Simulation summary

InNHF (0001) [P-3m1, no. 164] / HSE06, as a correction to r²SCAN+rVV10 / ionization energy (HSE06) 7.69 eV / HSE06 electron affinity of the most stable surface 4.86 eV
OsAl2 [P6222] / r²SCAN / volume per atom 14 Å^3/atom
X2 phase yttrium orthosilicate / r²SCAN / shear modulus 63 GPa / modulus of elasticity in tension 155 GPa; vs experiment: shear modulus = 47 GPa (X2, ceramic), Young's modulus = 123 GPa (X2, ceramic)
CsSmS2 [P63/mmc] / r²SCAN+rVV10 / shear modulus 27 GPa / modulus of elasticity in tension 67 GPa
AgInO2 [R-3m], no spin / r²SCAN / ρ_calc 7.97 g/cm^3 / electronic DOS g(EF) 0.042 per eV per atom
GeSiTe3 [P-31m] / r²SCAN+rVV10 / ρ_calc 5.54 g/cm^3 / formation energy ΔEcp relative to the most competing phases 10 meV per atom / crystal binding energy relative to isolated atoms 3.34 eV per atom / electronic DOS g(EF) 0.46 per eV per atom
BiTa7V7ReO40 [Cm] / r²SCANh / E_form -2.7 eV per atom
silver tricyanomethanide [Ima2, no. 46] / r²SCAN+D4 / magnetic moment 0.0 μB/atom
Be2GeCN4 [I-4] / evGW0 from r²SCAN / minimum direct band gap (evGW0) 5.42 eV
Cu4Au2Te [P4/nmm, no. 129] / r²SCAN (remark: with spin-orbit coupling) / formation energy ΔEcp relative to the most competing phases 43 meV per atom
ScZrAgGa [F-43m] / r²SCAN / calculated bandgap 0.0 eV
TlIn2O3(OH)3 (100) [Pnma, no. 62] / r²SCAN+rVV10 / CBM depth below vacuum (semi-local functional) 5.44 eV / ionisation energy I at the semilocal level 7.31 eV
Mg2Pd6B [P63mc], neutral Mg vacancy, Mg-rich / r²SCAN / formation enthalpy 3.2 eV
CoCu10Si [I4/mmm, no. 139] / r²SCAN / volume per atom 12 Å^3/atom
Zn5In4Ga4S17 [I-4, no. 82] / DD-RSH-CAM with spin-orbit coupling / calculated excess of the smallest direct bandgap over the fundamental bandgap at the DD-RSH-CAM level 0.00 eV
ScTi5N4 (111) [P-1, no. 2] / r²SCAN / electron work function 3.2 eV
chromium germanium telluride [R-3, no. 148] / HSE / calculated min. direct gap 1.34 eV
Pb3Ta2S4 [R-3m], (0001) surface / r²SCAN+rVV10 / electron work function 3.0 eV
LaSiO3 [P21/c], (110) surface / r²SCAN / ionization energy 5.4 eV
MgInSbTe [Pca21, no. 29] / r²SCAN+rVV10 / ρ_calc 4.72 g/cm^3 / formation energy ΔEcp relative to the most competing phases 55 meV per atom / crystal binding energy relative to isolated atoms 3.00 eV per atom
InGa2AlO6 [Pbcn] / r²SCAN / E_form -2.3 eV per atom
Sc4TaN5 [Immm] / r²SCAN+rVV10 / ρ_calc 6.50 g/cm^3 / formation energy ΔEcp relative to the most competing phases 37 meV per atom / crystal binding energy relative to isolated atoms 7.02 eV per atom / electronic DOS g(EF) 0.17 per eV per atom
YFe11Ge [P4/nmm] / r²SCAN / volume per atom 14 Å^3/atom
Ac3IrC4 (001) [C2/m, no. 12] / r²SCAN+rVV10 / electron work function 2.6 eV